At the PBEsol+DMFT level, TiNiAs (P63/mmc) shows a largest long-lived d-shell local moment in the paramagnetic state of 0.176 Bohr magnetons, a max. d-shell μ_inst of 1.640 Bohr magnetons and an effective mass enhancement of 1.258. According to PBE0+SOC, stannite Cu2HgSiTe4 (I-42m, no. 121) (-0.8% uniaxial strain along [100]) has a theoretical bandgap of 1.3 eV. At the DFT-PBEsol level, GaNbO4 (I-4) shows a heat of formation of -2.3 eV/atom. According to OFR2, Ta3MoV2C6 (P4mm) has a mean density of states in a window of roughly ±0.4 eV centred on E_F of 0.490 states/eV per atom.